DFT results

formula  space group  functional  result
H1 In1 O2  Pnnm  r²SCAN  hole effective mass along [100] 1.8 m0; hole eff. mass (c direction) 3.0 m0; hole effective mass along [010] 5.9 m0
Ag3Co(NH3)2(CN)6  C2/c  r²SCAN+rVV10  hole effective mass along [100] 2.2 m0; hole effective mass perpendicular to the ab plane 6.0 m0; hole effective mass along [010] 8.3 m0
CaNiF5 (calcium nickel fluoride)  P21/c  r²SCAN+U  hole eff. mass (c direction) 1.2 m0; hole effective mass along [010] 49 m0
Li2PbMnF6 (lithium lead manganese fluoride)  R3  r²SCAN+U  m* of holes parallel to the (001) plane 33 m0; hole eff. mass (c direction) 47 m0
RbLi2Br2Cl  Cmcm  r²SCAN+rVV10  hole eff. mass (c direction) 1.9 m0; hole effective mass along [010] 2.2 m0; hole effective mass along [100] 7.7 m0
Fe1 O24 P6 Sb3  R3  r²SCAN+U  m* of holes parallel to the (001) plane 19 m0; hole eff. mass (c direction) 5.6 m0
NaNiF3  Cmcm  r²SCAN+U  hole eff. mass (c direction) 3.1 m0; hole effective mass along [100] 17 m0
Cs7Cu6F19 (cesium copper fluoride)  P21/c  r²SCAN  hole effective mass along [010] 4.7 m0; hole eff. mass (c direction) 35 m0
Cl1 F3 Rb4  Cmmm  r²SCAN+rVV10  hole eff. mass (c direction) 1.5 m0; hole effective mass along [100] 17 m0
K3Na3PbCl8 (potassium sodium lead chloride)  R-3m  r²SCAN+rVV10  m* of holes parallel to the (001) plane 2.6 m0; hole eff. mass (c direction) 9.2 m0
GaSCl  Pmn21  r²SCAN+rVV10  hole effective mass along [100] 0.88 m0; hole eff. mass (c direction) 2.9 m0; hole effective mass along [010] 20 m0
NbO(N2H6)F5·H2O  Pnma  r²SCAN+rVV10  hole effective mass along [010] 4.9 m0; hole eff. mass (c direction) 9.7 m0; hole effective mass along [100] 28 m0
YNbO2(TeO3)2  Cmce  r²SCAN  hole effective mass along [010] 1.1 m0; hole effective mass along [100] 1.7 m0
Zr2Ni2InSb (zirconium nickel indium antimonide)  I-42d  r²SCAN  m* of holes parallel to the (001) plane 1.1 m0; hole eff. mass (c direction) 2.2 m0
K2MnCrCl6 (potassium manganese chromium chloride)  I4/m  r²SCAN+U+rVV10  m* of holes parallel to the (001) plane 11 m0; hole eff. mass (c direction) 1.1 m0
Ba4RuIr2O10 (barium ruthenium iridium oxide)  Cmc21  r²SCAN  hole effective mass along [100] 2.5 m0; hole eff. mass (c direction) 2.5 m0; hole effective mass along [010] 19 m0